formula & space group & case & method & remark & result & experimental value \\
\hline
IrRhCoNi & R3m & - & HISS & - & calculated band gap 0.0 eV & - \\
Rh2PdAl3 & P4/mmm & - & MS-PBEl & - & density of states within about 0.4 eV of the Fermi level 0.305 states/eV per atom & - \\
Ti2Fe3Sb2(11-20) surface & R3m & 4.2 Å thin film & PBEsol & - & surface energy 1.9 J/m² & - \\
PdIn & Pm-3m & Bi substituting for Pd, 1 in 16 & v2-sregTM & - & density of states within about 0.4 eV of the Fermi level 0.337 states/eV per atom & - \\
ZrS2I2 & P-1 & sheet, 1 layer & r²SCAN+D3(BJ)-ATM & doubtful: it includes the strain energy of another functional's geometry & formation energy -1.3 eV per atom & - \\
ordered Mg0.2Cd0.6Zn0.2Te & Cm & neutral missing Te atom (next to 3 Cd and 1 Mg), 30 atoms per supercell & PBE0@PBE & - & calculated widest gap near the Fermi level 2.368 eV; calculated gap between filled and empty levels 2.368 eV & - \\
zincblende beryllium polonide & - & - & r2SCAN & - & lattice constant a 5.870 Å & a = 5.838 Å (zincblende, 298 K) \\
fergusonite lutetium orthoniobate & C2/c & P dopant on an O site (4-fold site), 6.25% P doping & AM05 & - & net spin moment of the cell 1 μB; largest spin moment on one atom 0.528 μB & - \\